TaMnGa2Al4 (space group P4/mmm) by r²SCAN → largest local moment 2.68 Bohr magnetons, volume magnetization μ0M 0.19 T, abs(P(EF)) 49 %, energy of the lowest non-ferromagnetic order relative to the ferromagnetic state 10 meV per magnetic atom
Cu3OCl (space group Cmme) by r²SCAN+D4 → shear modulus 6 GPa, Young's modulus (Y) 17 GPa
Sc2PdSb2 (space group R3m) by r²SCAN+rVV10 → ΔEf -1.1 eV per atom
hafnium diantimonide (space group I4/mcm), face: (1 1 0), rich: Sb by r²SCAN+rVV10 → surface energy of the most stable (110) termination in the Sb-rich limit 0.78 J/m²
Li4Sr3Si2N6 (space group Cm) by r²SCAN → net magnetization 0.0 μB/atom
LiMnAl2(0 0 1) slab (space group P4/mmm), slab: large by r²SCAN → E_ads(H) from r2SCAN -0.45 eV, E_ads(N) from r2SCAN -1.24 eV, r2SCAN adsorption energy of H relative to that of N 0.79 eV
ordered Hf0.25Zr0.75O2 (space group I-42m) by HSE06 → calculated band gap Eg 5.8 eV
Mg2PtO4 (space group Imma) by r²SCAN → ΔEf -2.0 eV per atom
Pd2Be (space group I4/mmm) by r²SCAN → bulk elastic modulus 183 GPa
Nd6Zn5 (space group Immm) by r²SCAN+rVV10 → shear modulus 24 GPa, Young's modulus (Y) 62 GPa
Li4ZnGe2TeSe6 (space group Cc) by r²SCAN+rVV10 → V/N 24 Å³/atom
ordered HgIn2SnSe0.5S5.5 (space group C2/m), Ag_{i} by r²SCAN+rVV10 (remark: may include the filling of a band) → E_bind (single Ag interstitial) 0.12 eV
2H delafossite YCuO2(10-10) slab, against: GaAs by HSE06, as a correction to r²SCAN+rVV10 → HSE06 ionization potential 5.72 eV, electron affinity (EA) from the HSE06 hybrid functional 1.75 eV
Sc2FeRu2Al(1 1 2) slab (space group Cmcm) by r²SCAN → work function Φ 3.5 eV
Sr2SnO3 (space group P2_1/c) by r²SCAN → mass density 5.30 g cm⁻³, energy relative to competing phases 79 meV/atom, crystal binding energy relative to isolated atoms 5.00 eV per atom
Zn6(IO6)2(O2) (space group P-1) by r²SCAN (remark: the magnetic order is undecided) → largest local moment 0.23 Bohr magnetons, volume magnetization μ0M 0.02 T, abs(P(EF)) 69 %, energy of the lowest non-ferromagnetic order relative to the ferromagnetic state 0.2 meV per magnetic atom
alpha-LiFeO2-type lithium indium oxide by r²SCAN+rVV10 → energy relative to competing phases -44 meV/atom
Hf6Pt8C3 (space group P-3), spin-paired calculation by r²SCAN → V/N 15 Å³/atom
YBi2ScO8 (space group P2/c) by r²SCAN+rVV10 → ΔEf -2.2 eV per atom
Zr3GaBiN2 (space group Imm2) by r²SCAN → ΔEf -1.2 eV per atom
Zr3Sn2C2 (space group R-3m) by r²SCAN → shear modulus 84 GPa
γ-sodium molybdate by r²SCAN → ΔEf -2.2 eV per atom; vs experimental value: Na2MoO4 (Fd-3m): formation enthalpy -2.25 eV/atom (298 K)
Ta7CuC8 (space group Fm-3m) by r²SCAN → net magnetization 0.0 μB/atom
Cu3Ga7Al4(NH3)4Se18 (space group C2) by rev-vdW-DF2 → mass density 4.31 g cm⁻³, energy relative to competing phases 6 meV/atom